Simulation summary

With r²SCAN, we obtain for Gd5Mg3 (space group P4/mmm) an ε′(633 nm) of -2.3 and an imaginary permittivity ε″ at 633 nm of 19.
Calculations on Nb4SnC2S (space group P-6m2, No. 187) with r²SCAN yield an ε′(633 nm) of -8.1 and an imaginary permittivity ε″ at 633 nm of 17.
With r²SCAN+rVV10, we obtain for Sr2Au4SnSb3 (space group P-4m2) an ε′(633 nm) of 5.6 and an imaginary permittivity ε″ at 633 nm of 17.
With r²SCAN, we obtain for ZrTaGe2Sb2 (space group P4mm, No. 99) an ε′(633 nm) of 20 and an imaginary permittivity ε″ at 633 nm of 19.
Calculations on Ca2Rh4InAs3 (space group P-4m2, No. 115) with r²SCAN yield an ε′(633 nm) of -4.9 and an imaginary permittivity ε″ at 633 nm of 14.
With r²SCAN, we obtain for LiMgPd2Al2 (space group P-3m1, No. 164) an ε′(633 nm) of -12 and an imaginary permittivity ε″ at 633 nm of 8.4.
With r²SCAN, we obtain for Mg3RhBi (space group Pmma, No. 51) an ε′(633 nm) of -3.5 and an imaginary permittivity ε″ at 633 nm of 17.
With r²SCAN, we obtain for Nb2WFe (space group P4/mmm, No. 123) an ε′(633 nm) of 4.6 and an imaginary permittivity ε″ at 633 nm of 30.